DFT results

Ru2Si3 (space group Pbcn) (+1.8% shear strain between [001] and [100]) was studied in GGA-PBEsol, where its average nearest-neighbour interatomic distance equals 2.345 Å, its minimum first-shell distance around Si equals 2.312 Å and its longest Si bond length in the first coordination shell equals 2.825 Å.
Within GGA-PBE, TaMo (space group Pm-3m) (+1.8% shear strain between [001] and [110]) is found to have a lowest zone-center optical phonon frequency (negative if imaginary) of 218.2 cm^-1.
Experiment gives V2N (P-31m) a formation enthalpy of -264.5 kJ/mol, or -0.9138 eV/atom (298 K). beta-V2N (space group P-31m) was studied in vdW-DF-C09 (remark: doubtful: it includes the strain energy of another functional's geometry), where its E_f equals -1.30 eV per atom.
In experiments on Fe0.4Ni0.6 (alloy, Fm-3m), the saturation moment per atom is 1.45 μB. Within GGA-PBE, Fe2Ni3 (space group I4/mmm) is found to have a magnetic moment per atom of 1.49 μB/atom.